First-principles data

* α-cristobalite SiO2(101) surface with 4.9 single silanol groups per nm², band of the Si-O stretch of O bonded to Hf and Si (mixed with the Hf-O stretch of O bonded to Hf and Si; one mode per cell) at the reacting site after the step O-HfCl(OH)2* + H2O → O-Hf(OH)3* + HCl (earlier: HfCl4 binds at O-H and loses Cl as HCl, then H2O replaces the grafted group's Cl with OH, releasing HCl (twice)), lateral cell size 1.6 nm²: DFT (PBEsol) (remark: not checked against measurements; the product may have lower forms; rough, from few k-points) per-cell infrared absorption intensity summed over x and y in the surface plane 100 km/mol
* InGaZnO4 (amorphous, surface OH: 6.9 nm⁻²), band of the O-H stretch of OH bonded to Ga (one mode per cell) at the reacting site before the step O-H* + MoO2Cl2 → O-MoO2Cl* + HCl, lateral cell size 1.2 nm²: r2SCAN+rVV10 (remark: one small patch, and a learned potential made the glass) average bond length for the stretching mode 0.961 Å, longitudinal Cartesian force constant between the bonded atoms 50.2 eV/Å²
* surface step TaBr5* + Si* → TaBr4* + SiBr* on the Si-terminated TaSi2(10-12) surface carrying 11.8 preadsorbed Si per nm², simulation cell of 1.53 nm² in the surface plane: r2SCAN+rVV10//rev-vdW-DF2 (remark: the same calculation in rev-vdW-DF2 missed its lab check on clean surfaces' barriers; the clean surface was searched harder than the layer) ETS(covered) − ETS(clean), both relative to the gas phase 0.24 eV
* first transition state in the aqueous cleavage of the Si-O bond of Si(OH)3-OAs(OH)2 (a cluster model of arsenic-doped oxide) by HF with H3PO4, 3 further explicit waters, etchant at 1 mol/L, its parts already together, associative path; at this point: Si-F forms and H transfer: B3LYP-D4/C-PCM internuclear distance of the scissile Si–O bond to the leaving group 1.638 Å, unsigned wavenumber of the imaginary mode 188 cm^-1, forming Si–F bond distance 2.178 Å, entering group–reaction centre–leaving group angle 81 degrees
* β-Ga2O3 (C2/m), interstitial As, charge +5, no free-carrier scattering, 1e20 defects/cm³: HSE06 (partly with r2SCAN force constants) + T-matrix and Boltzmann transport (remark: the same calculation in r2SCAN missed its lab check on dopants that give free carriers; the defect's scattering is probably a little low; the longest shear waves are probably too slow) average phonon-defect scattering rate at 1 THz due to force-constant changes only 5.8 ns⁻¹
* hydroxylated (-111) face of monoclinic-phase HfO2 with singly coordinated OH at 2.3 nm⁻² and bridging OH at 2.3 nm⁻², band of the bend of OH bonded to Mo (mixed with the Hf-O stretch of O bonded to Hf and Mo; one mode per cell) at the reacting site after the step O-MoO2Cl* + H2O → O-MoO2(OH)* + HCl (earlier: MoO2Cl2 binds at O-H and loses Cl as HCl), lateral cell size 1.3 nm²: r2SCAN+rVV10 (remark: such values missed their lab check in r2SCAN+rVV10; the product may have lower forms) harmonic frequency 577 cm^-1
* isolated Ag adatom on Ru(0001) at an A step (square microfacet): r2SCAN+rVV10 (remark: the slab's magnetism may be an artefact) E_step − E_terrace (adatom at the lower step edge) -0.671 eV
* Si (silicon), substitutional Bi adjacent to a Si interstitial, total magnetization (μB): 1 for q = 0, 0 for q = -1: HISS (remark: it has rearranged away from the named sites; such values missed their lab check) full width at half maximum of the emission band at 0 K for electron capture at charge 0 0.06 eV, PL FWHM (0 K, hole capture, initial charge -1) 0.07 eV
* interstitial O in a non-crystalline In-Ga-Zn mixed oxide (In:Ga:Zn = 3:1:1 by moles of metal), at the position where it settles into a peroxide moiety at charge 0, one O threefold coordinated by In at 2.26, 2.29 and 2.31 Å, the other twofold at 2.27 and 2.28 Å: HISS (remark: a learned potential made the glass; not checked against measurements, and a related check on crystals missed; a single hole may be bound too weakly; one site in one model; includes a lasting rearrangement of the glass) effective electron–electron correlation energy U -0.47 eV
* 2H-MoSe2 (P63/mmc), interstitial Co, in the growth that favours it most, with chemical potentials relative to the elements of 0 eV for Co: r2SCAN+rVV10 with HSE06 band edges (remark: a lower state may be missing; not checked against measurements) defect formation energy at the valence band maximum (q = +2) 1.08 eV, defect formation energy at the valence band maximum (q = +1) 1.02 eV, defect formation energy at the valence band maximum (q = 0) 1.78 eV, defect formation energy at the valence band maximum (q = -1) 2.67 eV, defect formation energy at mid-gap 1.71 eV
* monoclinic zirconium oxide (P2_1/c), Al replacing Zr adjacent to N replacing O, lowest formation energy configuration for each q: hybrid DFT (HSE06) (remark: not checked against measurements) change in defect formation energy at -1.5% volumetric strain under hydrostatic deformation, charge state +2, Fermi level at the VBM -29 meV, change in defect formation energy at +1.5% volumetric strain under hydrostatic deformation, charge state +2, Fermi level at the VBM 4 meV, strain-induced shift in formation energy under -2% in-plane biaxial strain on (001), q = +2, EF = E_VBM -8 meV, strain-induced shift in formation energy under +2% in-plane biaxial strain on (001), q = +2, EF = E_VBM -168 meV, formation energy relative to the unstrained crystal at -1% strain under [100] uniaxial stress, charge +2, Fermi energy at the valence band edge 30 meV, formation energy relative to the unstrained crystal at +1% strain under [100] uniaxial stress, charge +2, Fermi energy at the valence band edge -40 meV
* O diffusion along the Σ9 (221)[1-10] symmetric tilt grain boundary in fcc Ir: RPBE (remark: the same calculation in r2SCAN missed its lab check) energy of substitutional O relative to the lowest-energy O configuration there 0.00 eV, interstitial O energy relative to the most stable O site there 0.18 eV
* 4H-silicon carbide (P6_3mc), C antisite on the Si site adjacent to Mg replacing Si, kk configuration on the Si sublattice in 4H, -1 charge state, total spin 1/2, near-C1 symmetry: hybrid DFT (HSE06) integrated spin density summed over all C sites 0.91 electrons, integrated spin density summed over all Mg sites 0.06 electrons, integrated spin density summed over all Si sites 0.04 electrons
* α-Al2O3 (R-3c), Cl on O's site next to Si on Al's site, charge -1, spin 1/2, about C1 symmetry, nucleus: O with 3 Al at 1.83 to 1.94 Å and 1 Si at 1.84 Å, 1.84 Å from the atom with the most spin: DD-PBE0 on HSE06 geometries a_iso(¹⁷O) -55.9 MHz, ¹⁷O anisotropic hfi parameter (A∥ − a)/2 -9.65 MHz, CQ(¹⁷O) -1.83 MHz, Voronoi atomic spin population ρ 0.066 electrons
* unfunctionalized GaN(10-10), ordered monolayer of the alcohol C10H5F17O (R-OH → RO* + H*, R = 1H,1H,2H,2H-perfluorodecyl, H* on a surface anion), 2.43 molecules/nm², 2 per cell: rev-vdW-DF2 (remark: this kind of calculation missed its lab check) monolayer thickness d between the uppermost atoms of the uncoated substrate and of the molecules, neglecting H 10.2 Å
* inward-diffusion transition state of O at the Si-terminated tetragonal MoSi2(112) surface, Γ_O = 9.7 nm⁻² (8 atoms per cell), only the most weakly bound adatom displaced, between the most stable site 0–2.15 Å deep and the most stable site 2.15–4.3 Å deep: rev-vdW-DF2 (remark: the layer reconstructs the surface, and other reconstructions may be lower) maximum host displacement Δr_max due to all O atoms in the cell 1.37 Å, total strain energy of the substrate in the simulation cell, arising from all its O atoms 6.31 eV